First-principles data

Formula	System	Theory	Remark	Result
α-cristobalite SiO2(101) with 4.9 single silanols per nm²	reaction O-HfI3* + H2S → O-HfI2(SH)* + HI (co-reactant's ligand exchange; following O-H* + HfI4 → O-HfI3* + HI; the grafted Hf is bonded to one O and one OH of the surface), 1.63 nm² cell	r2SCAN+rVV10	this method missed its lab check on barriers	Ea (relative to the adsorbed state) 0.88 eV; transition state energy with respect to the isolated reactants 0.35 eV; reverse activation energy from the adsorbed products 0.17 eV; energetic span of the reaction path, desorption included (largest rise from any state to a later one) 1.06 eV
Si(100) 2×1 with both atoms of every dimer bearing one Cl	etch step (*Si)SiCl3 + *Si-Cl → *Si-*Si + SiCl4(g), where the two that stay were already bonded before the step (SiCl4 leaving, with a neighbour's Cl; once the site has reacted with 2 HCl), cell area 1.18 nm²	RPBE//r2SCAN+rVV10	r2SCAN+rVV10 missed its lab check on barriers; includes the strain of a crowded layer	barrier height 0.73 eV; reverse activation energy from the adsorbed products 1.19 eV
otherwise clean Si(001)-2×1	reaction H* + Br* → HBr(g) (recombinative desorption) at the two atoms of one dimer (Si-H and Ge-Br), 2.36 nm² cell	r2SCAN+rVV10	this method missed its lab check on barriers; a lower path may exist; no saddle was found	forward activation energy 2.50 eV